First-principles data

DFT-r2SCAN gives Be4Si3CN8 (C2) (-3.6% uniaxial strain along [001], other dimensions held) a theoretical bandgap of 4.1 eV.

DFT-HSE06 gives tetragonal ScSnTe (P4/nmm) (P = 4 GPa) a mean atomic volume of 24 Å³/atom.

PET-OMat-S (machine-learned potential) predicts that rhombohedral V4W (R-3m) has a mean atomic volume of 14 Å³/atom.

rev-vdW-DF2 predicts that tetragonal CdHg2SnTe4 (I-4) has an effective mass of electrons of 0.21 m₀.